[r²SCAN] TiCoGe (P-62m): net moment = 0.19 μB per atom
[PBE] Ti2ZrVO8 (C222): net moment = 0.08 μB per atom
[PBE+D3(BJ)] trigonal ReWS3Se (P3m1): net moment = 0.08 μB per atom
[AM05] orthorhombic CrFeTe2 (Imm2), (010) slab, slab thickness = 11.4 Å: net moment = 1.69 μB per atom
[r²SCAN+rVV10] orthorhombic CoNiF4 (Cmmm), (010) slab, slab thickness = 13.3 Å: net moment = 0.83 μB per atom
[PBE] monoclinic PdNi (C2/m), (100) slab, slab thickness = 4.3 Å: net moment = 0.59 μB per atom
[rVV10] FeI2 (P-3m1), sheet, 1 layer: net moment = 1.33 μB per atom
[LDA] Cr2SbTe (P-6m2): net moment = 1.41 μB per atom
[PBE] Co8Si2VGe (Pm): net moment = 0.20 μB per atom
[LDA (VWN)] spinel MnFe2O4 (remark: not the ground state): net moment = 1.51 μB per atom [measured: saturation moment per atom = 0.714 μB (extrapolated to 0 K)]
[PBEsol] B2 MnRh, (110) slab, slab thickness = 6.3 Å: net moment = 1.99 μB per atom
[PBE] orthorhombic Fe2Co (Fmmm), (001) slab, slab thickness = 12.1 Å: net moment = 2.34 μB per atom
[r²SCAN] rhombohedral CoFe (R-3m), (11-20) slab, slab thickness = 8.9 Å: net moment = 2.37 μB per atom
[WC] orthorhombic Fe2PtNi (Pmmm), (110) slab, slab thickness = 4.2 Å: net moment = 1.78 μB per atom
[rev-vdW-DF2] rhombohedral RuFeBr6 (R3), sheet, number of layers: 1 (remark: doubtful): net moment = 0.46 μB per atom
[PBEsol] FeAl (Pm-3m): net moment = 0.35 μB per atom
[PBEsol] tetragonal GdFe2Ge2 (I4/mmm), (100) slab, slab thickness = 6.0 Å: net moment = 2.09 μB per atom
[LDA (VWN)] cubic VPt3 (Pm-3m), (111) slab, slab thickness = 4.5 Å: net moment = 0.00 μB per atom
[r²SCAN] tetragonal MnCo2Pd (P4mm): net moment = 1.95 μB per atom
[LAK] GdY2Fe9 (R3m): net moment = 2.23 μB per atom
[LDA] cubic MnAu2Al (Fm-3m), (110) slab, slab thickness = 4.5 Å: net moment = 1.13 μB per atom
[LDA] monoclinic VHfS4 (P2/m): net moment = 0.01 μB per atom
[AM05] rhombohedral Fe2O3 (R-3c), (0001) slab, slab thickness = 6.6 Å: net moment = 0.93 μB per atom
[LDA] monoclinic NiPO3 (C2/m) (remark: not the ground state): net moment = 0.40 μB per atom